InGaZnO4 (amorphous), O atom (of a hydroxyl; neighbours Ga at 1.88 Å (which has 4 O), Zn at 2.27 Å (5 O); H at 0.983 Å; 0.98 Å from the defect) at interstitial H (charge -1; as a hydroxyl; nearest metals Zn at 2.2 Å, Ga at 2.4 Å, Ga at 2.6 Å, In at 2.7 Å and Ga at 3.1 Å)
functional: r²SCAN
remark: such values missed their lab check; a learned potential made the glass; the structure isn't a minimum in HSE06; metals trap two of the electrons, and in HSE06 such forms are almost never as stable as charge +1; includes a lasting rearrangement of the glass
¹⁷O quadrupole coupling C_Q (eQV_zz/h): 5.60 MHz
electric field gradient asymmetry parameter: 0.78